Computed values

## Sc4InAl (space group P-6m2)
PET-MAD-S 1.6 (machine-learned potential) results
shear modulus (Hill average): 44.01 GPa
Young's modulus (Hill average): 108.0 GPa
elastic constant C11: 132.3 GPa
elastic constant C12: 48.60 GPa
elastic constant C13: 26.47 GPa
elastic constant C33: 128.1 GPa

## ordered Zn2AsI0.5Br0.5 (space group I-4)
r2SCAN+D3(BJ) results
energy of formation: -0.51 eV/atom

## Ti-V-W compound TiVW2 (space group F-43m)
HSE06 results
calculated band gap: 0.00 eV

## Ti2Rh4Ni2B (space group I4/mmm)
HSE06 results
volume: 12.5 Å³/atom

## ordered Ga0.4Al0.6As (space group Cm)
PBEsol results
longitudinal speed of sound in a polycrystal: 5.400 km/s
transverse speed of sound in a polycrystal: 3.057 km/s
elastic Debye temperature: 355.9 K

## IrRhPt10 (space group I4/mmm), at 4.5 GPa
PBEsol results
density of states within about 0.4 eV of the Fermi level: 1.434 states/eV per atom

## thallium gallium aluminum antimonide TlGa3Al2Sb6 (space group P3m1)
rev-vdW-DF2 results
remark: doubtful: it includes the strain energy of another functional's geometry
energy of formation: -0.07 eV/atom

## Ni-Au-Ga compound Ni2AuGa (space group P4/mmm)
LDA results
remark: without LO-TO splitting
top optical phonon: 251 cm-1

## PdPt2Bi2 (space group R-3m), -1% biaxial strain in the (0001) plane
OFR2 results
volume: 20.8 Å³/atom

## Mg6BeSe3Te4 (space group R3m)
r2SCAN results
volume: 28.9 Å³/atom

## Sr3Zn3BiAs2H3 (space group R3)
r2SCAN+SOC results
energy of formation: -0.76 eV/atom

## tantalum molybdenum nitride TaMoN2 (space group Cmc21)
LDA results
volume: 10.1 Å³/atom